First-principles data

Crystal & Symmetry & Theory & Volume [Å³/atom] \\
\hline
cubic Hf$_{2}$Eu$_{2}$O$_{7}$ & Fd-3m & DFT (r2SCAN) & 13.4 \\
trigonal VCsIO$_{6}$ & P312 & DFT (r2SCAN) & 17.2 \\
cubic GaMgCaSr & F-43m & DFT (r2SCAN) & 29.5 \\
monoclinic AlBa$_{5}$At$_{5}$ & C2/m & r2SCAN+rVV10 & 50.2 \\
orthorhombic Al$_{2}$Au$_{7}$Cu$_{2}$ & Immm & DFT (r2SCAN) & 16.3 \\
rhombohedral RuIn$_{3}$Na$_{3}$O$_{8}$ & R-3m & DFT (r2SCAN) & 12.9 \\
tetragonal UCe$_{4}$S$_{5}$ & I4/m & DFT (r2SCAN) & 24.0 \\
tetragonal NpOBr & P4/nmm & r2SCAN+rVV10 & 19.8 \\
Ir2DySi2 & #129 & DFT (r2SCAN) & 16.5 \\
tetragonal Ag$_{2}$Pt$_{2}$La & I4/mmm & DFT (r2SCAN) & 20.9 \\
monoclinic Mo$_{2}$WTa$_{8}$ & C2/m & DFT (r2SCAN) & 17.3 \\
trigonal NbTaBaS$_{6}$ & P3 & r2SCAN+rVV10 & 24.4 \\